formula	space group	theory	result
Ca2Pd3InGa4	P-4m2	DFT (r2SCAN)	nearest neighbours (Pd–Ga) 2.47 Å; nearest neighbours (In–Ga) 2.68 Å; nearest neighbours (Ca–Ga) 3.22 Å
Ni1 Ru2 Ti3	P4/mmm, No. 123	DFT (r2SCAN)	nearest neighbours (Ti–Ni) 2.61 Å; nearest neighbours (Ti–Ru) 2.64 Å
Ho2 Pb3 S12 Sn3	Pmc2₁, No. 26	DFT (r2SCAN)	nearest neighbours (Sn–S) 2.44 Å; nearest neighbours (Ho–S) 2.76 Å; nearest neighbours (Pb–S) 2.90 Å
triclinic Ag₂Mo₂O₇	-	DFT (r2SCAN)	nearest neighbours (Mo–O) 1.70 Å; nearest neighbours (Ag–O) 2.24 Å